Computed values

| Formula | Symmetry | Method | Result |
|---|---|---|---|
| PbFCl-type FLaS | - | r2SCAN | bulk modulus 99 GPa |
| monoclinic La<sub>3</sub>N<sub>9</sub>Ti<sub>2</sub>Zr<sub>4</sub> | C2/m | PBEsol | magnetic moment 0.00 μ_B/atom |